Simulation summary

Crystal, Space group, Method, Elastic constant C44 [GPa], Poisson's ratio (Hill average), Longitudinal speed of sound in a polycrystal [km/s], Transverse speed of sound in a polycrystal [km/s], Elastic Debye temperature [K]
tetragonal ordered Mg0.2Cd0.8O, I-4, PET-OMAD-S+D3(BJ) (machine-learned potential), 30.46, 0.420, 4.710, 1.753, 240.7
BaRuIrAs2, I-4m2, PET-OMAD-S (machine-learned potential), 29.60, 0.287, 3.877, 2.119, 255.0
rhombohedral Pd3 Sc2 Sn2, R3m, PET-OMAD-S (machine-learned potential), 36.26, 0.359, 4.385, 2.054, 259.3
MgPb3Sn2Se6, P3m1, PET-OMAD-S (machine-learned potential), 40.55, 0.294, 3.439, 1.859, 207.6